{"formula": "Ti/α-Al2O3(0001) (single adatom, clean surface)", "xc": "HSE06+D3(BJ)//r2SCAN+rVV10", "remark": "the same calculation in r2SCAN+rVV10 missed its lab check on metal adatoms", "adsorption energy from the free atom (negative if bound) [eV]": -3.369}
{"formula": "a single Zn adatom on Ni(100)", "xc": "r2SCAN+rVV10", "remark": "this method missed its lab check on metal adatoms", "adsorption energy from the free atom (negative if bound) [eV]": -2.225}
{"formula": "a single Co adatom on Cu(111) with Ge in a quarter of its top layer", "xc": "RPBE", "remark": "the same calculation in r2SCAN+rVV10 missed its lab check on metal adatoms; the added element's arrangement is assumed", "adsorption energy from the free atom (negative if bound) [eV]": -2.241}
{"formula": "one adsorbed Cr atom on an Ta(110) substrate", "xc": "RPBE", "remark": "the same calculation in r2SCAN+rVV10 missed its lab check on metal adatoms", "adsorption energy from the free atom (negative if bound) [eV]": -2.896}